| formula | symmetry | system | method | remark | result |
|---|---|---|---|---|---|
| Y5AgSe8 | #82 | under +1.12% shear between [001] and [100] | HSE12s | - | onset of the high-absorption region (α ≥ 10/μm) 2.996 eV; reflectance (589 nm) 26.63 %; index of refraction n for 589 nm light 3.132; k (589 nm) 0.000; index of refraction n for 193 nm light 1.959; k (193 nm) 2.004 |
| Ga3Al2P2Sb3 | #119 | - | MACE-MPA-0 (machine-learned potential) | - | GH 30.97 GPa; polycrystalline Young's modulus (Hill) 79.51 GPa; C11 104.2 GPa; C12 28.00 GPa; C13 49.06 GPa; C33 90.72 GPa |
| Mo3Co3Cu | R3m | - | DFT-r2SCAN | doubtful | cell volume per atom 13.3 Å3/atom |
| Rb2PbI4 | #12 | - | PBEsol+D3 | doubtful: it includes the strain energy of another functional's geometry | enthalpy of formation -1.42 eV per atom |
| Mo3VS2Se6 | #6 | - | r²SCAN+D3(BJ) | - | enthalpy of formation -0.82 eV per atom |
| CaClI | #12 | - | PBEsol+D3(BJ) | - | K0 22 GPa |
| Ag4CuAl3 | P2/m | - | DFT-HSE06 | - | K0 98 GPa |
| In4TeSeS2 | P1 | Cm order with 60% unlike pairs | r²SCAN+D3(BJ) | - | cell volume per atom 29.7 Å3/atom |
| Sn2AlTaO6 | #148 | in the unit cell of Ge2AlTaO6 | DFT-HSE06 | - | calculated direct gap Eg,dir 2.904 eV |
| La2Mn2O5 | #55 | under +1.5% shear between [001] and [010] | DFT-HSE06 | - | net magnetization 0.89 μB per atom |
| WGeO4 | Pnna | -2% biaxial strain in the (001) plane | DFT-r2SCAN | - | distance from tungsten to the furthest atom in its first coordination sphere 2.077 Å; perpendicular strain ε⊥ along the (001) normal 1.556 % |
| CoZr4N5 | #87 | collinear AFM, moments changing sign from one (110) plane to the next | HISS | - | calculated band-gap energy 0.00 eV |